Calculated properties

PBE run on Bi2FeAlO6 (R3), Pb-on-Bi substitution (Pb_Bi) (site 2 of 2), 1 in 6 finished: lattice parameter a = 5.526 Å, lattice constant c = 13.73 Å, mean distance between the dopant and its 6 nearest neighbours = 2.568 Å, volume change per atom = -1.373 %
PBEsol+D3(BJ) run on InSbTe3 (R3m), two-dimensional crystal, 1 layer (remark: doubtful) finished: ionization potential (IP) = 5.2 eV
revPBE run on fcc elemental iron (Fm-3m), (001) face, 3.5 Å film (remark: not the ground state) finished: WF = 4.5 eV [experiment: Fe (γ, Fm-3m): work function = 4.31 eV (thermionic)]
PBE run on fcc copper, substitutional Zn (Zn_Cu), 1 in 27 finished: lattice parameter a = 3.640 Å, mean distance between the dopant and its 12 nearest neighbours = 2.585 Å, volume change per atom = 0.577 %